Computed values

DFT-LDA predicts that HfTaV4N6 [P3m1] (-2.4% biaxial strain in the (10-10) plane) has a D(E) averaged from about 0.4 eV below to about 0.4 eV above EF of 0.665 states/eV per atom, an elastic strain energy of 17.95 meV atom⁻¹ and a mean in-plane normal stress in the tension-positive convention of -12.48 GPa.
GGA-PBEsol predicts that Al₉HfTaTi [Fmm2] has a D(E) averaged from about 0.4 eV below to about 0.4 eV above EF of 0.319 states/eV per atom.
DFT-LDA predicts that Sn₃TiS₄Te₄ [C2/m] has a D(E) averaged from about 0.4 eV below to about 0.4 eV above EF of 0.444 states/eV per atom.
GGA-PBE gives Ti₆TaZrSi₈ [Pmm2] a D(E) averaged from about 0.4 eV below to about 0.4 eV above EF of 0.595 states/eV per atom.
GFN1-xTB (tight binding) predicts that W₃NbSSe₇ [P3m1] (uniaxially strained by -1% along [1-100]) has a D(E) averaged from about 0.4 eV below to about 0.4 eV above EF of 0.299 states/eV per atom, an elastic strain energy of 0.850 meV atom⁻¹ and a σ_uniaxial (tensile > 0) of -1.473 GPa.
DFT-LDA predicts that FeSe (iron monoselenide) [Cmme] (+1.2% (001) biaxial strain) has a D(E) averaged from about 0.4 eV below to about 0.4 eV above EF of 0.603 states/eV per atom, a highest spin moment of any atom of 1.721 Bohr magnetons, an elastic strain energy of 1.740 meV atom⁻¹ and a mean in-plane normal stress in the tension-positive convention of 1.317 GPa.
rev-vdW-DF2 gives Cu₇GeO₈ [Cm] a D(E) averaged from about 0.4 eV below to about 0.4 eV above EF of 0.575 states/eV per atom.
optB88-vdW gives Al₂Nb₃TiC₂ [P-3m1] (+2% (0001) biaxial strain) a D(E) averaged from about 0.4 eV below to about 0.4 eV above EF of 0.412 states/eV per atom.
GGA-PBE gives ordered NiGe₀.₁₂₅Si₀.₈₇₅ [Pm] (uniaxially strained by +3% along [100]) a D(E) averaged from about 0.4 eV below to about 0.4 eV above EF of 0.310 states/eV per atom and a σ_uniaxial (tensile > 0) of 1.867 GPa.
TPSS gives TaNb3N4 [Pmm2] a D(E) averaged from about 0.4 eV below to about 0.4 eV above EF of 0.101 states/eV per atom.
r²SCAN gives Pt₂CoFe [Cmmm] ([001]–[010] shear strain: +1.5%) a D(E) averaged from about 0.4 eV below to about 0.4 eV above EF of 0.663 states/eV per atom, a spin polarisation in the vicinity of the Fermi level of -56.91 %, a highest spin moment of any atom of 3.348 Bohr magnetons, an elastic strain energy of 1.029 meV atom⁻¹ and a shear stress of 1.630 GPa.
GGA-PBEsol predicts that MoZrHf₂N₄ [P3m1] has a D(E) averaged from about 0.4 eV below to about 0.4 eV above EF of 0.404 states/eV per atom.